{"formula": "monoclinic gallium sesquioxide", "case": "H_i-C_O", "xc": "HSE06", "remark": "C_O–H_i(+5) may not be converged; the host may rearrange around C_O–H_i(+5)", "binding energy (positive if they attract) (C_O(+4) + H_i(+1) → C_O–H_i(+5)) [eV]": -1.37}
{"formula": "4H-carborundum", "case": "V_Si-P_C", "xc": "HSE06", "remark": "P_C–v_Si can rearrange into a lower defect; v_Si(-4) may not be converged; v_Si can rearrange into a lower defect", "binding energy (positive if they attract) (Fermi level at the conduction band's bottom) [eV]": 3.94}
{"formula": "β-trisilicon tetranitride", "case": "Ti_Si-Mg_Si", "xc": "HSE06", "remark": "the host may rearrange around Mg_Si–Ti_Si(+1)", "binding energy (positive if they attract) (Mg_Si(0) + Ti_Si(0) + h⁺ → Mg_Si–Ti_Si(+1)) [eV]": 0.79}
{"formula": "o-hafnium(IV) oxide", "sg": "Pca21", "case": "Si_Hf-F_O", "xc": "PBE0", "remark": "some electrons of F_O–Si_Hf(-2) may be the host's own", "binding energy (positive if they attract) (F_O(0) + Si_Hf(-2) → F_O–Si_Hf(-2)) [eV]": 1.14}
{"formula": "m-zirconium(IV) oxide", "case": "Sr_Zr-Ga_Zr", "xc": "HSE06", "remark": "the host may rearrange around Ga_Zr–Sr_Zr(0); the host may rearrange around Sr_Zr(0)", "binding energy (positive if they attract) (Ga_Zr(0) + Sr_Zr(0) → Ga_Zr–Sr_Zr(0)) [eV]": 1.27}
{"formula": "theta-aluminum(III) oxide", "case": "N_O-Ga_Al", "xc": "HSE06", "binding energy (positive if they attract) (Ga_Al(0) + N_O(+3) → Ga_Al–N_O(+3)) [eV]": -0.63, "binding energy (positive if they attract) (Ga_Al(0) + N_O(+1) → Ga_Al–N_O(+1)) [eV]": 0.29, "binding energy (positive if they attract) (Ga_Al(0) + N_O(0) → Ga_Al–N_O(0)) [eV]": 0.26, "binding energy (positive if they attract) (Ga_Al(0) + N_O(-1) → Ga_Al–N_O(-1)) [eV]": 0.31}
{"formula": "α-quartz silicon(IV) oxide", "sg": "P3221", "case": "H_i-V_O", "xc": "HSE06", "binding energy (positive if they attract) (Fermi level at mid-gap) [eV]": 0.82, "binding energy (positive if they attract) (Fermi level at the conduction band's bottom) [eV]": 0.66, "binding energy (positive if they attract) (between neutral defects) [eV]": 1.21}
{"formula": "ordered Hf0.5Zr0.5O2", "sg": "Pc", "case": "H_i-Ti_Hf, ordered alloy", "xc": "HSE06", "remark": "the host may rearrange around Ti_Hf(+2)", "binding energy (positive if they attract) (Fermi level at the host's own trapped hole's level) [eV]": 0.06}
{"formula": "hexagonal La2O3", "sg": "P-3m1", "case": "N on O's site next to interstitial H", "xc": "HSE06", "remark": "the host may rearrange around N_O–H_i(+6); N_O–H_i(+6) may not be converged; the host may rearrange around N_O(+5); N_O(+5) may not be converged", "binding energy (positive if they attract) (N_O(+5) + H_i(+1) → N_O–H_i(+6)) [eV]": -0.45}
{"formula": "wurtzite gallium mononitride", "case": "H_i-Mg_Ga", "xc": "HSE06", "binding energy (positive if they attract) (Fermi level at the valence band's top) [eV]": 0.89, "binding energy (positive if they attract) (Fermi level at mid-gap) [eV]": 1.02, "binding energy (positive if they attract) (Fermi level at the conduction band's bottom) [eV]": 0.29, "binding energy (positive if they attract) (between neutral defects) [eV]": 4.09}
{"formula": "diamond cubic Si", "sg": "Fd-3m", "case": "Au on Si's site next to Bi on Si's site", "xc": "r²SCAN", "binding energy (positive if they attract) (Au_Si(0) + Bi_Si(+1) → Au_Si–Bi_Si(+1)) [eV]": 0.26, "binding energy (positive if they attract) (Au_Si(-1) + Bi_Si(+1) → Au_Si–Bi_Si(0)) [eV]": 0.68}
{"formula": "bixbyite diindium trioxide", "case": "F_i-C_O", "xc": "HSE06", "remark": "C_O–F_i(+2) can rearrange into a lower defect; the host may rearrange around C_O(+4); F_i can rearrange into a lower defect", "binding energy (positive if they attract) (C_O(+4) + F_i(-1) + e⁻ → C_O–F_i(+2)) [eV]": 1.63}